Calculated properties

Os$_{2}$RbP$_{2}$ (I4/mmm, tetragonal) was studied in DFT (r2SCAN), where its magnetic moment equals 0.00 μ_B/atom.
Within DFT (r2SCAN), Th$_{2}$AsO$_{3}$ (I4/mmm, tetragonal) is found to have a magnetic moment of 0.00 μ_B/atom.
SnBiTe (P-3m1, trigonal) was studied in r2SCAN+rVV10, where its magnetic moment equals 0.00 μ_B/atom.
BaPdB2O5 (C2) was studied in DFT (r2SCAN), where its magnetic moment equals 0.00 μ_B/atom.
Within DFT (r2SCAN), Li3PdHF2 (R-3m) is found to have a magnetic moment of 0.00 μ_B/atom.
Within DFT (r2SCAN), AlNaSiO$_{4}$ (I-4, tetragonal) is found to have a magnetic moment of 0.00 μ_B/atom.
Within r2SCAN+rVV10, BiPt$_{4}$Ac (F-43m, cubic) is found to have a magnetic moment of 0.00 μ_B/atom.
Zn$_{2}$HgS$_{3}$ (Cmc2$_{1}$, orthorhombic) was studied in r2SCAN+rVV10, where its magnetic moment equals 0.00 μ_B/atom.
Within r2SCAN+rVV10, MgSrGe (Pnma, orthorhombic) is found to have a magnetic moment of 0.00 μ_B/atom.
HgSCN (C2/m) was studied in r2SCAN+D4, where its magnetic moment equals 0.00 μ_B/atom.
Within r2SCAN+rVV10, AlPdZr$_{6}$ (Pm-3, cubic) is found to have a magnetic moment of 0.00 μ_B/atom.
Within r2SCAN+rVV10, LiSbO$_{2}$ (C2/c, monoclinic) is found to have a magnetic moment of 0.00 μ_B/atom.
Within DFT (r2SCAN), CuBe2B (copper beryllium boride) (#225) is found to have a magnetic moment of 0.00 μ_B/atom.
Within r2SCAN+rVV10, HgInCl4 (P-1) is found to have a magnetic moment of 0.00 μ_B/atom.
TiAgF$_{5}$ (Immm, orthorhombic) was studied in DFT (r2SCAN), where its magnetic moment equals 0.00 μ_B/atom.
CeLi$_{2}$S$_{3}$ (Cmmm, orthorhombic) was studied in r2SCAN+rVV10, where its magnetic moment equals 0.00 μ_B/atom.
Tl$_{3}$Ag$_{4}$ (R-3m, rhombohedral) was studied in DFT (r2SCAN), where its magnetic moment equals 0.00 μ_B/atom.
Within r2SCAN+rVV10, lithium boron nitride (I4/mmm, tetragonal) is found to have a magnetic moment of 0.00 μ_B/atom.
Bi$_{4}$PbHg$_{3}$Na$_{2}$ (P4/mmm, tetragonal) was studied in DFT-PBEsol, where its magnetic moment equals 0.00 μ_B/atom.
Sc2(CN2)3 (C2/m) was studied in r2SCAN+rVV10, where its magnetic moment equals 0.00 μ_B/atom.
ScAlSe3 (scandium aluminum selenide) (#12) was studied in rev-vdW-DF2, where its magnetic moment equals 0.00 μ_B/atom.
La2O2(SO4) (C2/c) was studied in r2SCAN+rVV10, where its magnetic moment equals 0.00 μ_B/atom.
MoRbO$_{3}$F (P2$_{1}$/m, monoclinic) was studied in DFT (r2SCAN), where its magnetic moment equals 0.00 μ_B/atom.
Within hybrid DFT (HSE06), Ga2GeSiS2 (P21/m) is found to have a magnetic moment of 0.00 μ_B/atom.